First-principles data

1. AuPtO2 [P2/m, #10], uniaxial strain ε = -1% along [001]: DFT (r2SCAN) V/N 14 Å³/atom
2. RhPtAl2 [Fm-3m]: DFT (r2SCAN) (remark: doubtful: the cell is unstable against strain in DFT) c11 176.2 GPa, c12 228.5 GPa, c44 107.3 GPa
3. TlAlW2O8 [P-3m1]: DFT (PBEsol) c33 36.21 GPa, c44 20.16 GPa, median optical excitation energy 7.465 eV, ν (Hill average) 0.244, polycrystalline longitudinal sound velocity 3.582 km s⁻¹, aggregate shear-wave velocity VS 2.085 km s⁻¹
4. C4H4GaI3N2 [P-1, #2], ε_biax = -3.6% in the (010) plane, all other strains zero: vdW-DF-C09 computed energy band gap 2.0 eV
5. ordered Hf0.25Ti0.75Se2 [C2/m, #12], under biaxial strain of +1.5% in the (001) plane: DFT (r2SCAN) strain energy 2.666 meV/atom, average in-plane stress (tensile positive) 1.358 GPa
6. Ta5W3 [Im-3m]: r2SCAN-L formation enthalpy -0.1 eV per atom
7. ZnPb4S5 [I4, #79]: hybrid DFT (HSE06) (remark: doubtful) orientationally averaged effective hole mass (harmonic average) 0.438 m₀
8. Li2CP2 [I4/mmm, #139]: DFT (PBEsol) lowest Γ-point phonon frequency excluding acoustic modes (imaginary reported as negative) 80.53 cm^-1
9. MgBeO2 [I-42d, #122]: DFT (r2SCAN) formation enthalpy -2.9 eV per atom
10. WTaHf2S8 [P3m1, #156]: r2SCAN+rVV10 bulk modulus K 44 GPa
11. FeWTa2 [P4/mmm, #123], AFM stacking of FM (001) layers: hybrid DFT (HSE06) computed energy band gap 0.0 eV
12. Zr3HfSb2P2 [P3m1, #156]: vdW-DF density of states within about 0.2 eV of the Fermi energy 0.258 states/eV per atom